Computed values

| compound | space group | functional | result |
|---|---|---|---|
| calcium gallate (CaGa2O4) | P2_1/m, monoclinic | r2SCAN | crystal density 5.09 g/cm3; formation energy with respect to competing phases 23 meV atom⁻¹; E_coh 5.14 eV/atom |
| Ge2KO6Sc | C2/c, monoclinic | r2SCAN | crystal density 4.10 g/cm3; formation energy with respect to competing phases -17 meV atom⁻¹; E_coh 5.40 eV/atom |
| CuGaO3 | R-3, rhombohedral | r2SCAN+U | crystal density 6.28 g/cm3 |
| AgAs2CdLa | P3m1, trigonal | r2SCAN+rVV10 | crystal density 7.06 g/cm3; E_coh 3.80 eV/atom |
| PSb3Sn2Zn2 | C2, monoclinic | r2SCAN+rVV10 | crystal density 5.54 g/cm3; formation energy with respect to competing phases 21 meV atom⁻¹; E_coh 2.89 eV/atom |
| Ni5Si | Cmmm | r2SCAN | crystal density 8.48 g/cm3; formation energy with respect to competing phases 28 meV atom⁻¹; DOS(EF) 0.81 per eV per atom |
| O6SnZr2 | P-31m, trigonal | r2SCAN | crystal density 5.94 g/cm3; formation energy with respect to competing phases 183 meV atom⁻¹; E_coh 6.46 eV/atom |
| BeGeP2 | I-42d, tetragonal | r2SCAN | crystal density 3.40 g/cm3; formation energy with respect to competing phases -40 meV atom⁻¹; E_coh 3.95 eV/atom |